Calculated properties

formula, symmetry, case, method, remark, result
V2ZnO2F8, #2, mobile holes (h⁺), r2SCAN + SOC, "The holes are so heavy that they may hop rather than move in bands, which the calculation assumes", (PF/τ)_max (300 K) 12 ×10¹⁰ W/(m K² s); (PF/τ)_max (600 K) 14 ×10¹⁰ W/(m K² s); (PF/τ)_max (900 K) 13 ×10¹⁰ W/(m K² s)
rhombohedral scandium trifluoride, #167, -, r2SCAN meta-GGA, -, vib. free energy (50 K) 51 meV per atom; vib. free energy (100 K) 49 meV per atom; vib. free energy (200 K) 36 meV per atom; vib. free energy (298 K) 14 meV per atom; vib. free energy (600 K) -91 meV per atom; vib. free energy (1000 K) -288 meV per atom
Cu2HgSnSeS3, Cm, electrons, HSE06 + SOC, -, maximum S²σ/τ at 900 K for abs(S) ≥ 100 μV/K 6.4 ×10¹⁰ W/(m K² s)
KCa(CO3)F, P-6m2, holes, r2SCAN + SOC, -, (PF/τ)_max (300 K) 13 ×10¹⁰ W/(m K² s); (PF/τ)_max (600 K) 23 ×10¹⁰ W/(m K² s); (PF/τ)_max (900 K) 31 ×10¹⁰ W/(m K² s)